Simulation summary

1. tetragonal AgCo$_7$ (space group P4/mmm): PBEsol elastic constant C44 121.7 GPa, largest spin moment on one atom 1.692 μB, Poisson's ratio (Hill average) 0.315, longitudinal speed of sound in a polycrystal 5.833 km/s, transverse speed of sound in a polycrystal 3.029 km/s, elastic Debye temperature 450.5 K